Calculated properties

According to DD-PBE0, interstitial hydrogen in amorphous indium magnesium zinc oxide (In:Mg:Zn = 3:1:2) (mean value over the sites) (remark: a learned potential made the glass; leaves out levels buried in the valence band, so may be too shallow) has a position of the filled H Kohn–Sham state relative to the CBM at charge -1 of -2.53 eV. According to HSE, interstitial hydrogen in amorphous indium tin zinc oxide (In:Sn:Zn = 1:1:1) (mean value over the sites) (remark: a learned potential made the glass; probably too shallow; leaves out levels buried in the valence band, so may be too shallow) has a position of the filled H Kohn–Sham state relative to the CBM at charge -1 of -1.62 eV.